{"compound": "Ba3Zn3Bi4", "space_group": "P21/m", "method": "DFT-r2SCAN", "magnetic moment [μ_B/atom]": 0.00}
{"compound": "SrTiInSi2", "space_group": "Cmc21", "method": "DFT-r2SCAN", "magnetic moment [μ_B/atom]": 0.00}
{"compound": "Ag2S4Se", "space_group": "P1, #1", "method": "DFT-r2SCAN", "magnetic moment [μ_B/atom]": 0.00}
{"compound": "AlLaSi2", "space_group": "P3m1, #156", "method": "DFT-r2SCAN", "magnetic moment [μ_B/atom]": 0.00}
{"compound": "O2SnV", "space_group": "P21/c, #14", "method": "r²SCAN+U+rVV10", "remark": "the magnetic order is undecided", "magnetic moment [μ_B/atom]": 0.00}
{"compound": "CsMnSe2", "space_group": "I-4m2, #119", "method": "DFT-r2SCAN", "magnetic moment [μ_B/atom]": 1.00}
{"compound": "Au2O3Ru", "space_group": "P-31m, #162", "method": "DFT-r2SCAN", "magnetic moment [μ_B/atom]": 0.00}
{"compound": "MoFe3Al6Si2", "space_group": "R-3m", "method": "DFT-r2SCAN", "magnetic moment [μ_B/atom]": 0.00}
{"compound": "CCr2Mg", "space_group": "P63/mmc, #194", "method": "DFT-PBEsol", "remark": "the magnetic order is undecided", "magnetic moment [μ_B/atom]": 0.15}
{"compound": "Bi2NiSe5Sr", "space_group": "P21/c, #14", "method": "DFT-r2SCAN", "magnetic moment [μ_B/atom]": 0.00}
{"compound": "Al3Mn2Ni", "space_group": "P4/mmm, #123", "method": "DFT-r2SCAN", "magnetic moment [μ_B/atom]": 0.00}
{"compound": "Sb2SrTe4", "space_group": "P-3m1, #164", "method": "DFT-r2SCAN", "magnetic moment [μ_B/atom]": 0.00}